First-principles data

Within rev-vdW-DF2 on r2SCAN+rVV10 geometries, the reaction Si-C + H2 → Si-H + H-C of one molecule with one Si-C bond in organosilicate glass (SiCOH) with 25% of its bridges as Si-CH2-Si (Si32C16O48H32 model) (site-averaged over 3 representative bonds) (remark: barely checked against measurements; the glass is a bond-switching model; probably about 0.2 eV too low, to judge by coupled cluster on molecules) is found to have a transition-state energy relative to the gas-phase molecule and pristine glass of 2.95 eV and an energy barrier relative to the most stable pre-reaction complex at the bond of 3.02 eV.
Within PBEsol, polar orthorhombic (Pca21) ZrO2 with Al on 6.25% of the cation sites, Ge on 3.12% of the cation sites and compensating vacancies on 1.56% of the O sites (stress-free, one quasi-random Zr29Al2GeO63 cell) (remark: the polar phase is strongly distorted) is found to have a tr(ε^S)/3 (static, relative) of 33.4, a κ along the long axis a (static, fixed strain) of 21.5, an ε_b at fixed strain (static) of 30.9 and a static dielectric tensor component ε_33 at fixed strain, with 3 along the polar axis c of 47.7.
Within PBE0-D3(BJ)//ωB97X-D3(BJ), O⁻ production by DEA to gas-phase ReOCl2 with ReCl2 as the neutral fragment (remark: not checked against measurements) is found to have a minimum energy thermochemically required for the reaction at 0 K of 4.91 eV.
Within ωB97M-V//ωB97X-D3(BJ), the gas-phase dissociative electron attachment e⁻ + Ag(CNMe) → Ag + CNMe⁻ (as loosely held pieces) (CNMe: methyl isocyanide) (remark: not checked against measurements) is found to have a minimum energy thermochemically required for the reaction at 0 K of 0.47 eV.
Within harmonic transition-state theory on rev-vdW-DF2, *SiI3N(C(CH3)(NCH3))(CH3) dissociation to *Me-amd + *SiI3 on the Ni termination of δ-Ni2Si(100) (unit cell with b < a < c) (Me-amd: N,N'-dimethylacetamidinate) (remark: this method missed its lab check on barriers; a lower, chelated state may have been missed; the path may rise further; only an estimate, as no saddle converged; further bonds break past the saddle) is found to have a log₁₀ of the forward rate constant k_f (s⁻¹) at 200 °C of 11.6, a log₁₀ of the forward rate constant k_f (s⁻¹) at 300 °C of 11.7 and a log₁₀ of the forward rate constant k_f (s⁻¹) at 400 °C of 11.9.
Within r2SCAN+rVV10, pseudomorphic Fe/Re(0001) (1 ML coverage) is found to have a work function of 4.63 eV, a d_min(first layer–Re_sub) of 2.52 angstrom, a Bader atomic charge averaged over the first layer of 0.11 e, an absolute value of the Hirshfeld-projected spin moment per atom, top layer of 2.94 μB and a d-band center of the top layer relative to the Fermi level of -1.22 eV.
Within harmonic transition-state theory on r2SCAN+rVV10//rev-vdW-DF2, the reaction Ru(cymene)(chd)* → Ru(cyclo[C(CH(CH3)2)CHCHC(CH2)CHCH])(chd)* + H* on Ru(0001) precovered with 10.1 H per nm² (1.59 nm² cell, chd: 1,3-cyclohexadiene, cymene: p-cymene) (remark: the same calculation in rev-vdW-DF2 missed its lab check on clean surfaces' barriers; the search may have missed a lower arrangement of the layer; may be too fast, as any rise to the separated fragments isn't counted) is found to have a log₁₀ of the forward rate constant k_f (s⁻¹) at 200 °C of 10.0, a log₁₀ of the forward rate constant k_f (s⁻¹) at 300 °C of 10.5 and a log₁₀ of the forward rate constant k_f (s⁻¹) at 400 °C of 10.9.
O vacancy in the vicinity of the a-InGaZnO4/a-SiO2 interface (6.3 Å into the amorphous InGaZnO4 from interface 2, total charge +2, reaction: H in the O vacancy + H on a nearby anion → the vacancy + H2) was studied in HSE06 (remark: one path at one site in one model; the reactants have a lower arrangement; not checked against measurements), where its forward activation energy equals 0.74 eV.
calcium-doped wurtzite ZnO (8.33% of cation sites) ((0001) film, equibiaxial strain -1%, one SQS realization, cell contents Zn44Ca4O48) was studied in LDA (remark: not checked against measurements), where its static dielectric constant in the c-plane, strain-clamped equals 8.87 and its clamped static relative permittivity along the c axis equals 9.74.
Interstitial Ta in 4H-SiC in P63mc (net spin 1 μB at charge +4 and 0 μB at charge +3) was studied in DD-r2SCAN (remark: the same atoms are lower as another defect; an unsure charge correction), where its (+3/+4) thermodynamic transition level above the valence band edge equals 0.40 eV and its (+3/+4) thermodynamic transition level below the conduction band edge equals 3.11 eV.
Within r2SCAN+rVV10//rev-vdW-DF2, the formation of surface-bound Al(Me-amd) and CH3CH(CH2)CH3 species from adsorbed Al(CH3CH(CH2)CH3)(Me-amd) on the Al/Ir-terminated IrAl(110) facet (Me-amd: N,N'-dimethylacetamidinate) (remark: this method puts whole depositions too far uphill) is found to have a Δ_rE for separately adsorbed species of -0.20 eV.
Within B2GP-PLYP-D3(BJ)//ωB97X-D3(BJ), the gas-phase dissociative electron attachment e⁻ + HfCp(OMe)3 → Hf(OMe)3⁻ + Cp (remark: not checked against measurements) is found to have a minimum energy thermochemically required for the reaction at 0 K of 3.92 eV.
a two-atom system of uncharged Mn and Hg in free space (zero of energy at infinitely separated atoms, lowest electronic state obtained) was studied in scalar-relativistic Hartree-Fock (remark: not checked against measurements), where its pair potential V(r) at r = 1.3 Å equals 56.85 eV, its pair potential V(r) at r = 1.4 Å equals 39.14 eV, its pair potential V(r) at r = 1.5 Å equals 26.84 eV, its pair potential V(r) at r = 1.6 Å equals 18.59 eV, its pair potential V(r) at r = 1.8 Å equals 9.180 eV and its pair potential V(r) at r = 2 Å equals 4.739 eV.
an isolated pair of neutral Nb and Bi atoms (lowest electronic state found, spin-unrestricted) was studied in scalar-relativistic PBE0 (remark: unlike r2SCAN's), where its 2M_S at R = 1.3 Å equals 0.00.
An O atom (bonded to 3 In and 1 Ga; 2.66 Å from the defect) at an O vacancy (charge +2; the missing O was bonded to 3 In; nearest metals In at 1.9 Å, In at 2.3 Å, In at 2.4 Å, In at 3.1 Å and Ga at 3.2 Å) in amorphous ternary oxide containing indium and gallium in a mole ratio of 1 to 1 was studied in r2SCAN (remark: not checked against measurements; a learned potential made the glass; without the cell's charged background, about 0.2 eV higher per unit of positive charge; with the core hole its sign may differ), where its initial-state O 1s core-level shift (CLS) from the mean O binding energy in the defect-free film equals 0.55 eV and its O 1s binding energy shift in the initial-state approximation, relative to the same atom without the defect equals 0.14 eV.
a two-atom system of uncharged Ne and Ba in free space (unrestricted formalism, lowest electronic state obtained) was studied in scalar-relativistic r2SCAN, where its 2M_S at R = 0.6 Å equals 2, its 2M_S at R = 0.7 Å equals 0.00, its 2M_S at R = 0.8 Å equals 0.00, its 2M_S at R = 0.9 Å equals 0.00, its 2M_S at R = 1 Å equals 0.00 and its 2M_S at R = 1.1 Å equals 0.00.